N2_i molecule in a-In-Ga-Zn-O at an In:Ga:Zn atomic ratio of 3:2:1 / HSE06 hybrid DFT (remark: a learned potential made the glass; not checked against measurements; a lower hop is often missed; one hop doesn't show how mobile it is) / scatter (one standard deviation) among sites beside voids of the barrier for the easiest single jump of N2 to another position in charge state 0: 0.84 eV